Simulation summary

## SrAg₂Al₅ [Immm], substitutional cadmium on the silver site, 1/8 substitution
HSE06 hybrid DFT results
substitution energy: 0.62 eV

## Sr₄Ag [R3̄m], substitutional gold on the silver site, 1/7 substitution
PET-OMAD-S (machine-learned potential) results
substitution energy: -1.26 eV

## C40 CrSi₂ [P6₂22], substitutional iridium on the chromium site, 1/9 substitution
HSE06 hybrid DFT results
remark: doubtful: it includes the strain energy of another functional's geometry
substitution energy: 1.26 eV

## Ga₂Al₂P₃Sb [Pm], substitutional selenium on the antimony site, 1/4 substitution
r2SCAN meta-GGA results
substitution energy: -0.17 eV

## GaSb, substitutional sulfur on the antimony site, 1/16 substitution
MACE-MPA-0 (machine-learned potential) results
substitution energy: -0.26 eV

## La₄MnOSe₆ [P6₃mc], substitutional antimony on the selenium site (5-fold site), 1/12 substitution
r2SCAN meta-GGA results
substitution energy: 2.74 eV

## In6AlSb7 [Cm], Pb substituting for In (site 4 of 6), 1 in 18
r2SCAN meta-GGA results
substitution energy: 1.09 eV

## Ti₃ZnN [P6₃/mmc], substitutional arsenic on the nitrogen site, 1/6 substitution
DFT (PBEsol) results
substitution energy: 5.34 eV

## Ba₂RhCu₂ [R3̄m], substitutional zinc on the copper site, 1/14 substitution
r2SCAN meta-GGA results
substitution energy: -0.36 eV

## Hf₆In₅Sb [Cmmm], substitutional cadmium on the indium site (site 2 of 3), 1/15 substitution
MACE-MPA-0 (machine-learned potential) results
substitution energy: 0.22 eV

## BaPd₄Bi₂ [P4₂/mnm], substitutional antimony on the bismuth site, 1/8 substitution
HSE06 hybrid DFT results
substitution energy: -0.60 eV

## In₃Al₃PAs₅ [Pm], substitutional silicon on the aluminum site (next to 3 As and 1 P), 1/6 substitution
r2SCAN meta-GGA results
substitution energy: 2.09 eV

## Sr₂Pd₃ZnSi₄ [C222], substitutional nickel on the palladium site (4-fold site), 1/9 substitution
BEEF-vdW results
remark: doubtful: it includes the strain energy of another functional's geometry
substitution energy: 0.57 eV

## In₂AlBSb₄ [Pmm2], substitutional silicon on the boron site, 1/4 substitution
mBEEF results
remark: doubtful: it includes the strain energy of another functional's geometry
substitution energy: -0.91 eV

## CrIr₃ [Pm3̄m], substitutional tantalum on the iridium site, 1/24 substitution
MACE-MPA-0 (machine-learned potential) results
substitution energy: -0.14 eV

## Ir3PtGe4 [Pm], Al substituting for Ge (next to 4 Ir and 2 Pt), 1 in 16
SevenNet-0 (machine-learned potential) results
remark: doubtful: it relaxed to a cell whose proportions differ from the given one's by over 8%
substitution energy: -0.79 eV

## NaGaGeS₄ [I4̄], substitutional silicon on the germanium site, 1/4 substitution
SevenNet-0 (machine-learned potential) results
substitution energy: -0.99 eV

## Zn₂Si₂PAs₃ [C2], substitutional germanium on the phosphorus site, 1/4 substitution
PBEsol+D3 results
remark: doubtful: it includes the strain energy of another functional's geometry
substitution energy: 1.47 eV

## B₅N₄P [Imm2], substitutional carbon on the nitrogen site (site 2 of 2), 1/20 substitution
DFT (PBEsol) results
substitution energy: 1.72 eV

## Au₇InSn₂Sb₂ [Fmmm], substitutional gallium on the gold site (6-fold site), 1/14 substitution
SevenNet-0 (machine-learned potential) results
substitution energy: 0.02 eV

## Ca₂CuO₃ [Immm], substitutional lithium on the copper site, 1/5 substitution
r²SCAN+SOC results
remark: doubtful: it includes the strain energy of another functional's geometry
substitution energy: -1.65 eV

## Ge₃SiC [C2/m], substitutional boron on the carbon site, 1/6 substitution
PET-OMAD-S (machine-learned potential) results
substitution energy: -1.50 eV

## YSc₂In₃N₆ [Pmmm], substitutional carbon on the nitrogen site (next to 2 In and 4 Sc), 1/12 substitution
SevenNet-l3i5 (machine-learned potential) results
substitution energy: 2.59 eV

## W₂FeB₂ [P4/mbm], substitutional selenium on the boron site, 1/12 substitution
DFT-LDA results
remark: doubtful: it includes the strain energy of another functional's geometry
substitution energy: 4.52 eV